MgCd7SeTe7 (Pmm2); r²SCAN; electron effective mass m*: 0.11 m0
BaBiS3 (Pm-3m); TM; mean atomic volume: 27.8 Å3/atom